{"compound": "ordered In0.25Al0.75P", "space_group": "P-43m", "system": "Ir atom occupying an In lattice site (Ir_In), ordered phase of the alloy", "method": "r2SCAN with HSE06 band edges", "remark": "such peaks were too low in GaN", "luminescence band maximum for radiative capture of an electron by the defect with charge +1 [eV]": 1.12}
{"compound": "ordered In0.25Al0.75As", "space_group": "P-43m", "system": "Pd atom occupying an Al lattice site (Pd_Al), ordered phase of the alloy", "method": "r2SCAN with HSE06 band edges", "remark": "may be too deep; such peaks were too low in GaN", "luminescence band maximum for radiative capture of an electron by the defect with charge 0 [eV]": 1.05}